Simulation summary

r2SCAN+U run on YZn3Mn4O12 [No. 204] finished: 450 nm reflectance = 20 %, 550 nm reflectance = 25 %, 633 nm reflectance = 25 %, 650 nm reflectance = 25 %